Computed values

PBEsol on HSE06 geometries run on Si, Fe_Si defect, charge +1, spin 3/2, about Cs symmetry, nucleus: Si with 3 Si at 2.33 to 2.37 Å and 1 Fe at 2.36 Å, 2.36 Å from the atom with the most spin (remark: not fully relaxed; another electronic state than HSE06's; may be spin-contaminated; not a gapped ground state in this method; sensitive to the k-mesh) finished: net spin within the atom's Voronoi cell = 0.101 electrons
PBEsol on HSE06 geometries run on β-CSi, V_C-O_C complex, 3C polytype, charge +1, spin 1/2, about Cs symmetry, nucleus: Si with 3 C at 1.87 to 1.91 Å and 1 Si at 2.63 Å, with the most spin, mean of 2 alike finished: net spin within the atom's Voronoi cell = 0.175 electrons
hybrid DFT (HSE06) run on monoclinic HfO2 (space group P21/c, no. 14), Ru_Hf defect, charge +2, spin 1, about C1 symmetry, nucleus: Ru with 7 O at 1.85 to 2.13 Å, part of the defect and with the most spin finished: net spin within the atom's Voronoi cell = 1.381 electrons, local s-channel spin population (PAW-sphere projection) = 0.006 electrons, l = 1 component of the spin population in the atom's PAW sphere = 0.010 electrons, integrated d spin density inside the atomic PAW sphere = 1.346 electrons
r2SCAN on HSE06 geometries run on zinc-blende Si0.5Ge0.5 (space group F-43m, no. 216), H_i-B_Ge complex, an ordered alloy, charge -1, spin 1/2, about C3v symmetry, nucleus: Si with 1 B at 2.05 Å and 3 Ge at 2.40 to 2.44 Å, 4.05 Å from the atom with the most spin, mean of 3 alike (remark: this charge is never the stable one; probably depends on the cell's size) finished: net spin within the atom's Voronoi cell = 0.009 electrons
r2SCAN on HSE06 geometries run on AsGa, V_Ga-V_As complex, charge +1, spin 1/2, about Cs symmetry, nucleus: Ga with 4 As at 2.41 to 2.51 Å, 4.6 Å from the atom with the most spin, mean of 2 alike (remark: sensitive to the k-mesh) finished: net spin within the atom's Voronoi cell = 0.000 electrons
r2SCAN on HSE06 geometries run on alpha-quartz SiO2 (space group P3221), Al on Si's site next to N on O's site, charge +1, spin 1/2, about C1 symmetry, nucleus: Si with 3 O at 1.59 to 1.63 Å and 1 N at 1.82 Å, 1.82 Å from the atom with the most spin finished: net spin within the atom's Voronoi cell = 0.005 electrons
DD-PBE0 on HSE06 geometries run on zircon-type HfO4Si, Ge_Hf defect, charge -1, spin 1/2, about C2v symmetry, nucleus: Si with 4 O at 1.62 to 1.63 Å, 3.5 Å from the atom with the most spin, mean of 2 alike (remark: this charge is never the stable one) finished: net spin within the atom's Voronoi cell = 0.006 electrons
r2SCAN on HSE06 geometries run on β-N4Si3, V_Si-Ge_Si complex, charge -1, spin 1/2, about C1 symmetry, nucleus: N with 1 N at 1.48 Å, 1 Si at 1.76 Å and 1 Ge at 1.80 Å, part of the defect, 4.04 Å from the atom with the most spin finished: net spin within the atom's Voronoi cell = -0.001 electrons
PBEsol on HSE06 geometries run on OZn, F_O-Cu_Zn complex, charge +1, spin 1/2, about Cs symmetry, nucleus: F with 3 Zn at 2.10 to 2.12 Å, part of the defect, 2.48 Å from the atom with the most spin finished: net spin within the atom's Voronoi cell = -0.001 electrons
hybrid DFT (HSE06) run on rutile O2Sn (space group P42/mnm, no. 136), Si_Sn defect, charge +1, spin 1/2, about C2v symmetry, nucleus: Sn with 6 O at 2.05 to 2.12 Å, 3.64 Å from the atom with the most spin, mean of 2 alike finished: net spin within the atom's Voronoi cell = -0.001 electrons, l = 1 component of the spin population in the atom's PAW sphere = -0.001 electrons
r2SCAN on HSE06 geometries run on InP, P_i defect, charge 0, spin 1/2, about Cs symmetry, nucleus: P with 1 P at 2.13 Å and 3 In at 2.52 to 2.62 Å, 2.13 Å from the atom with the most spin finished: net spin within the atom's Voronoi cell = 0.196 electrons
r2SCAN on HSE06 geometries run on GaN, V_N-Fe_Ga complex, charge +2, spin 2, about Cs symmetry, nucleus: Ga with 4 N at 1.94 to 1.96 Å, 3.2 Å from the atom with the most spin, mean of 2 alike finished: net spin within the atom's Voronoi cell = 0.011 electrons
PBEsol on HSE06 geometries run on sapphire (Al2O3), N_O-C_Al complex, charge -1, spin 1/2, about C1 symmetry, nucleus: Al with 5 O at 1.87 to 1.99 Å and 1 N at 2.01 Å, 2.87 Å from the atom with the most spin (remark: this charge is never the stable one) finished: net spin within the atom's Voronoi cell = 0.015 electrons
PBEsol on HSE06 geometries run on C (space group Fd-3m, no. 227), Ti_C defect, charge -1, spin 1/2, about D2d symmetry, nucleus: Ti with 12 C at 1.85 to 2.58 Å, part of the defect and with the most spin finished: net spin within the atom's Voronoi cell = 0.594 electrons
PBEsol on HSE06 geometries run on cubic O3Y2, O_i defect, charge -1, spin 1/2, about C1 symmetry, nucleus: Y with 6 O at 2.24 to 2.32 Å, 3.96 Å from the atom with the most spin (remark: this charge is never the stable one) finished: net spin within the atom's Voronoi cell = 0.002 electrons
PBEsol on HSE06 geometries run on HfZrO4 (space group Pc), F on O's site next to interstitial H, polar orthorhombic phase, Hf and Zr in alternate (001) planes, charge +1, spin 1/2, on the O site with 1 Hf and 2 Zr at a mean 2.11 Å, about C1 symmetry, nucleus: Hf with 7 O at 2.05 to 2.24 Å, 3.4 Å from the atom with the most spin (remark: this charge is never the stable one) finished: net spin within the atom's Voronoi cell = 0.024 electrons
hybrid DFT (HSE06) run on rutile TiO2 (space group P42/mnm), vacancy of O, charge +1, spin 1/2, about Cs symmetry, nucleus: Ti with 6 O at 1.87 to 2.02 Å, 2.82 Å from the atom with the most spin (remark: the defect's images may have set the spin's place; its structure isn't quite that of the measured centre) finished: net spin within the atom's Voronoi cell = 0.097 electrons, local s-channel spin population (PAW-sphere projection) = 0.001 electrons, l = 1 component of the spin population in the atom's PAW sphere = 0.001 electrons, integrated d spin density inside the atomic PAW sphere = 0.097 electrons
PBEsol on HSE06 geometries run on zinc-blende GaP (space group F-43m), interstitial Ga, charge +2, spin 1/2, about Td symmetry, nucleus: Ga with 4 P at 2.33 to 2.47 Å and 1 Ga at 2.87 Å, 2.87 Å from the atom with the most spin, mean of 6 alike finished: net spin within the atom's Voronoi cell = 0.016 electrons
PBEsol on HSE06 geometries run on m-O2Zr, F_O defect, charge 0, spin 1/2, on the O site with 3 Zr at a mean 2.09 Å, about C1 symmetry, nucleus: Zr with 7 O at 2.06 to 2.29 Å, 5.73 Å from the atom with the most spin finished: net spin within the atom's Voronoi cell = 0.014 electrons
DD-PBE0 on HSE06 geometries run on GaInO4Zn (space group P2/m, no. 10), Mn_Ga defect, Ga and Zn ordered in rows, charge +2, spin 1, about Cs symmetry, nucleus: In with 6 O at 2.13 to 2.28 Å, 3.61 Å from the atom with the most spin, mean of 2 alike finished: net spin within the atom's Voronoi cell = 0.002 electrons